Computed values

Within harmonic free energies on RPBE//rev-vdW-DF2, NH3 adlayer on the Ru/Si-terminated RuSi(110) surface (CsCl structure) (A = 0.97 nm²) (remark: not checked against measurements; rough, and ignores reactions) is found to have an equilibrium coverage at 200 °C and 10 Pa NH3 of 0.0 per nm², an equilibrium coverage at 300 °C and 10 Pa NH3 of 0.0 per nm² and an equilibrium coverage at 400 °C and 10 Pa NH3 of 0.0 per nm².
an O vacancy in amorphous Ga-Zn oxide (Ga:Zn = 1:2) (156-atom sample no. 3) was studied in r²SCAN (remark: a learned potential made the glass; not checked against measurements; the RPA puts such levels lower in energy), where its EC − ε(+2/0) with each charge state at its lowest-energy site equals 0.12 eV.
the reaction Ir(cyclo[CCHCHCHCH])(C2H4)2* → Ir(C2H4)2* + cyclo[CCHCHCHCH]* on Si-terminated IrSi(011) (axes b < a < c) was studied in rev-vdW-DF2 (remark: this method missed its lab check), where its activation energy (Ea) relative to the adsorbed reactant state equals 0.97 eV.
Within HSE, antimony substituting for a threefold-coordinated silicon atom bonded to three nitrogen atoms close to the interface of SiO2 on Si3N4 (6.8 Å into the a-Si3N4 from interface 1) (remark: one site in one model; the defect moves or rebonds away from this site; this method missed its lab check) is found to have a (0/-2) charge transition level above the VBM of amorphous Si3N4 of 2.78 eV.
Within ωB97X-D3(BJ), the gas-phase ligand exchange MoF6 + AlH3 → MoHF5 + AlH2F is found to have a Mo–H internuclear separation for the new bond in the first-listed product of 1.65 angstrom, a MBO of the newly formed Mo–H bond in product 1 of 0.92, a Hirshfeld charge of Mo in the first product of 1.06 e, an Al-F distance (new bond, second product) of 1.66 angstrom, a Mayer's bond order for the new aluminum-fluorine bond in the second-listed product of 1.08 and a Hirshfeld charge of the aluminum atom in the second product of 0.61 e.
B-doped layered hexagonal Al0.75Sc0.25N (2.08% of cation sites, layers held flat) (stress-free, Al35Sc12BN48 SQS supercell, one configuration) was studied in r2SCAN+rVV10, where its CN_eff(N) equals 4.3 and its mean bond length at N sites equals 1.962 angstrom.
Within ωB97M-V/SMD//B3LYP-D4 with 12 explicit outer waters, the aqueous complexation reaction [Ge(OH)6]²⁻ + C2H2O4 = [Ge(C2O4)(OH)4]²⁻ + 2 H2O (ligand, in any protonation state: oxalate) (remark: not checked against measurements, and ωB97M-V/SMD's mean absolute error on binding constants is 1.8 log units) is found to have a log K at 25 °C of 16.6 and a standard reaction free energy ΔG° at 25 °C of -94.9 kJ mol⁻¹.
An O atom (bonded to 4 In; to 3 In without the defect; 2.40 Å from the defect) at an O vacancy holding one H (charge +1; as H on metal; the missing O was bonded to 2 In and 1 Zn; nearest metals In at 1.9 Å, In at 2.0 Å, In at 3.2 Å, Zn at 3.4 Å and In at 3.4 Å) in reduced-density amorphous InGaZnO4 (ρ = 5.53 g cm⁻³) was studied in HSE06 on r2SCAN geometries (remark: such values missed their lab check; a learned potential made the glass; includes a lasting rearrangement of the glass), where its electric quadrupole coupling constant C_Q of the O-17 nucleus equals -2.59 MHz.
Within PBEsol on r2SCAN+rVV10 geometries, a short-circuited metal-ferroelectric-metal stack of orthorhombic Pca2_1 Hf0.5Zr0.5O2(001) with LaO-terminated LaNiO3(001) on both sides (8 cation planes thick, ordered alloy, cubic perovskite LaNiO3 strained to fit the film, abrupt single-domain model, polarization counted from cubic fluorite) (remark: the same calculation in r2SCAN+rVV10 missed its lab check; the electrode is strained by up to 6.2%; an electrode reconstructed; includes any change in the interface's bonding) is found to have a change in electron Schottky barrier height on polarization reversal (P away from minus toward the electrode) of 0.30 eV.
Within rev-vdW-DF2//r2SCAN+rVV10, tetrakis(ethylmethylamido)hafnium adsorbed on a full inhibitor layer of ethanol (bound by EtOH → C2H5O* + ½ H2; 4.7 per nm²) on Cu(111) (clean surface) (supercell area of 1.48 nm²) (remark: not checked against measurements) is found to have a molecular ΔE_ads (negative for binding) of -0.63 eV.
the gas-phase dissociative ionization e⁻ + BH2(NCO) → BH2⁺ + NCO + 2 e⁻ was studied in r2SCAN-D4//ωB97X-D3(BJ) (remark: not checked against measurements), where its thermochemical onset at 0 K equals 14.27 eV.
Within r2SCAN on HSE06 geometries, the N–H complex (N_O–H_i) in monoclinic ZrO2 (P21/c) (charge -1, spin 1/2, on the O site with 3 Zr at a mean 2.09 Å, about C1 symmetry, nucleus: Zr with 7 O at 2.09 to 2.27 Å, 3.3 Å from the atom with the most spin) (remark: not checked against measurements; this charge is never the stable one) is found to have a quadrupolar coupling constant of ⁹¹Zr of -15.7 MHz.